{"compound": "theta-Al₂O₃", "system": "Cl interstitial defect (Clᵢ), lowest-energy structure on the migration pathway", "method": "HSE06", "remark": "a rival form or path lies close; not checked against measurements", "algebraically smallest eigenvalue of P_ij, the elastic dipole tensor, in the +1 charge state with E_F at the valence-band edge (positive if the crystal expands) [eV]": 12.6, "middle eigenvalue of the elastic dipole tensor, charge state +1, E_F at the valence band maximum (positive for lattice expansion) [eV]": 17.9, "P_max(q = +1, E_F = E_VBM), largest eigenvalue of the elastic dipole tensor (positive = expansion) [eV]": 39.7}
{"compound": "ferroelectric orthorhombic HfO₂", "system": "S–vacancy complex (SO–VO), lowest-energy structure on the migration pathway", "method": "r²SCAN", "remark": "a rival form or path lies close; not checked against measurements", "lowest eigenvalue of the elastic dipole tensor in charge state 0 (positive for lattice expansion) [eV]": -1.3, "second-largest principal component of the elastic dipole tensor for charge state 0 (positive if the defect expands the lattice) [eV]": 8.8, "highest principal component of the elastic dipole tensor, P_max (charge state 0, positive for expansion of the host) [eV]": 21.6}
{"compound": "wurtzite BeO", "space_group": "P63mc", "system": "Li on Be's site next to a vacancy of O, in its lowest form at each charge", "method": "r²SCAN", "remark": "not checked against measurements", "algebraically smallest eigenvalue of P_ij, the elastic dipole tensor, in the -1 charge state with E_F at the valence-band edge (positive if the crystal expands) [eV]": -2.2, "middle eigenvalue of the elastic dipole tensor, charge state -1, E_F at the valence band maximum (positive for lattice expansion) [eV]": 5.3, "P_max(q = -1, E_F = E_VBM), largest eigenvalue of the elastic dipole tensor (positive = expansion) [eV]": 6.7}
{"compound": "rock-salt ZrN", "space_group": "Fm-3m", "system": "Ge–vacancy complex (GeZr–VZr), lowest-energy structure on the migration pathway", "method": "PBEsol", "remark": "a rival form or path lies close; not checked against measurements", "minimum principal component of the elastic dipole tensor (positive = expansive) [eV]": -4.0, "intermediate eigenvalue of the elastic dipole tensor (positive for lattice expansion) [eV]": -3.3, "largest principal value of the elastic dipole tensor (positive for lattice expansion) [eV]": -3.3}
{"compound": "cubic Y₂O₃", "system": "Si interstitial defect (Siᵢ), lowest-energy structure on the migration pathway", "method": "PBEsol", "remark": "a rival form or path lies close; not checked against measurements", "lowest eigenvalue of the elastic dipole tensor in charge state 0 (positive for lattice expansion) [eV]": 7.1, "second-largest principal component of the elastic dipole tensor for charge state 0 (positive if the defect expands the lattice) [eV]": 15.2, "highest principal component of the elastic dipole tensor, P_max (charge state 0, positive for expansion of the host) [eV]": 21.5}
{"compound": "α-quartz SiO₂", "space_group": "P3₂21", "system": "As–Mg complex (AsSi–MgSi), ground-state configuration in each charge state", "method": "HSE06", "remark": "not checked against measurements", "algebraically smallest eigenvalue of P_ij, the elastic dipole tensor, in the -1 charge state with E_F at the valence-band edge (positive if the crystal expands) [eV]": -1.3, "middle eigenvalue of the elastic dipole tensor, charge state -1, E_F at the valence band maximum (positive for lattice expansion) [eV]": 1.4, "P_max(q = -1, E_F = E_VBM), largest eigenvalue of the elastic dipole tensor (positive = expansion) [eV]": 7.4}
{"compound": "beta-Si₃N₄", "system": "Ge–Hf complex (GeSi–HfSi), ground-state configuration in each charge state", "method": "DD-r²SCAN", "remark": "not checked against measurements", "algebraically smallest eigenvalue of P_ij, the elastic dipole tensor, in the -2 charge state with E_F at the valence-band edge (positive if the crystal expands) [eV]": 9.6, "middle eigenvalue of the elastic dipole tensor, charge state -2, E_F at the valence band maximum (positive for lattice expansion) [eV]": 26.7, "P_max(q = -2, E_F = E_VBM), largest eigenvalue of the elastic dipole tensor (positive = expansion) [eV]": 43.4}
{"compound": "rock-salt MgO", "system": "Ti–H complex (Ti_Mg–Hᵢ), ground-state configuration in each charge state", "method": "r²SCAN", "remark": "the supercell may bias an open shell's anisotropy; not checked against measurements", "algebraically smallest eigenvalue of P_ij, the elastic dipole tensor, in the -1 charge state with E_F at the valence-band edge (positive if the crystal expands) [eV]": 11.7, "middle eigenvalue of the elastic dipole tensor, charge state -1, E_F at the valence band maximum (positive for lattice expansion) [eV]": 13.8, "P_max(q = -1, E_F = E_VBM), largest eigenvalue of the elastic dipole tensor (positive = expansion) [eV]": 13.8}